Computed values

NbB₄ (P6₃/mmc) / SCAN (remark: doubtful: it includes the strain energy of another functional's geometry) / formation energy from the elements: -0.20 eV/atom
Sr₃Ga₂SnSi (Imm2), applied [001]–[100] shear of +0.75% / DFT-r2SCAN / lowest optical-branch frequency at the BZ center (negative for an imaginary mode): 58.73 1/cm
SrRh₃Ga₂ (P6/mmm) / PET-OMat-S (machine-learned potential) / B0: 117 GPa
In₂Ga₂S₃Se (R3m) / rVV10 / average volume per atom: 25.7 Å^3/atom
MgZn₃S₃Te (Amm2) / DFT-PBEsol (remark: doubtful) / mean electronic dielectric constant ε∞: 6.306 / polarization-averaged long-wavelength refractive index: 2.511
TlHSe (P-1) / rev-vdW-DF2 / formation energy from the elements: -0.06 eV/atom
MgAl₃ (Fmmm) / DFT-HSE06 / average volume per atom: 17.7 Å^3/atom
rock-salt ScSe (Fm-3m), +1.5% biaxial strain in the (110) plane / DFT-r2SCAN / calculated density: 4.965 g cm⁻³ / mean nearest-neighbour (NN) spacing: 2.735 angstrom / shortest Se–neighbor distance in the first coordination shell: 2.735 angstrom / longest Se bond length in the first coordination shell: 2.771 angstrom / out-of-plane strain normal to (110): -1.146 %